Simulation summary

r²SCAN predicts that In2Cu2NiPdZr2 (P-4m2, No. 115) has a formation energy from the elements of -0.5 eV atom⁻¹. HSE gives NbSnO4 (Cmmm) a calculated band gap Eg of 0.0 eV. DFT-LDA predicts that the Ag-Sc-In-Al compound AgScInAl (Pmmm, No. 47) (+1.5% [010] uniaxial strain) has a D(E) averaged from about 0.2 eV below to about 0.2 eV above EF of 0.555 states/eV per atom and an avg. Fermi velocity vF of 5.890 10⁵ m/s. HSE12s predicts that barium strontium molybdenum oxide (Ba2SrMoO6) (Fm-3m, No. 225) (remark: doubtful) has a directionally averaged hole effective mass (harmonic mean) of 1.984 m0. r²SCAN gives cadmium sulfide (CdS) (R3m, No. 160) (+1.5% [1-100] uniaxial strain) a CBM effective mass of 0.15 m0. When unstrained CdS (wurtzite, P63mc) is measured, the electron mass is 0.21 m_e (300 K). DFT-LDA predicts that Al2ZnGeO6 (R3, No. 146) has a formation energy from the elements of -2.8 eV atom⁻¹. MACE-MPA-0 (machine-learned potential) predicts that iron lead germanide (FePbGe) (Pbcm, No. 57) has a V/N of 19 Å^3/atom. PET-MAD-S 1.6 (machine-learned potential) gives Hf4TeSe3 (P1) a Voigt–Reuss–Hill shear modulus of 56.05 GPa, a Young's modulus (Voigt–Reuss–Hill average) of 145.3 GPa, a frequency of the highest optical mode at Γ in the computed cell of 222.2 cm^-1, an E − E(C2 ordering) of -5.744 meV/atom, a ν (Hill average) of 0.297 and a polycrystalline longitudinal sound velocity of 4.204 km s⁻¹. rev-vdW-DF2 predicts that vanadium telluride (V5Te2) (I4/mmm, No. 139) has a D(E) averaged from about 0.2 eV below to about 0.2 eV above EF of 1.010 states/eV per atom. r²SCAN gives SbIn3S4Te2 (Cm, No. 8) (+0.8% [001] uniaxial strain) a calculated band gap Eg of 1.8 eV. GGA-PBEsol gives Na2GeSSe2 (Cmc21, No. 36) (cell parameters taken from Ag2GeSSe2) an optical transition energy (median) of 5.545 eV. BEEF-vdW predicts that Zn4CdLi3Pd4Ba4 (R3m, No. 160) has a formation energy from the elements of -0.4 eV atom⁻¹. r²SCAN predicts that the Cu-Ga-Sn compound Cu2Ga3Sn (Cmmm, No. 65) has a D(E) averaged from about 0.2 eV below to about 0.2 eV above EF of 0.370 states/eV per atom. sX-LDA gives LaLi3Al2 (P6/mmm) (+1% uniaxial strain along [11-20]) a calculated band gap Eg of 0.0 eV. r²SCAN predicts that FeSi-type AlPt has a D(E) averaged from about 0.2 eV below to about 0.2 eV above EF of 0.192 states/eV per atom. GGA-PBEsol predicts that the Mn-Fe-Pd-Pt compound MnFe3PdPt5 (Pmm2, No. 25) (remark: not the ground state) has a formation energy from the elements of -0.2 eV atom⁻¹. HSE12 gives LuNiO3 (Pnma) (+6.75% shear strain between [010] and [100]) a calculated band gap Eg of 0.0 eV. r²SCAN predicts that Sc2GeO4 (Fd-3m, No. 227) has a directionally averaged hole effective mass (harmonic mean) of 1.178 m0. PET-OMat-S+D3(BJ) (machine-learned potential) gives potassium gold cadmium sulfide (KAuCdS2) (P2/c, No. 13) (+1% [100] uniaxial strain) an energy difference ΔE with respect to the unstrained lattice of 0.184 meV/atom and a uniaxial stress (tension positive) of 0.235 GPa. HSE gives Si3CO8 (C2) a V/N of 14 Å^3/atom. AM05 predicts that the Ba-Au-Zn compound BaAuZn (Cmcm, No. 63) (remark: doubtful: it includes the strain energy of another functional's geometry) has a formation energy from the elements of -0.4 eV atom⁻¹. GGA-PBEsol gives PtLaSbO6 (P-31c, No. 163) a formation energy from the elements of -1.9 eV atom⁻¹. PET-OMAD-S (machine-learned potential) predicts that the Ta-Al-Ru compound TaAlRu (Pmma, No. 51) has a softest optical mode frequency at q = 0 (negative if unstable) of 73.67 cm^-1. r²SCAN gives InRu2P (Cmcm) (on the lattice of MgRu2P) a calculated band gap Eg of 0.0 eV.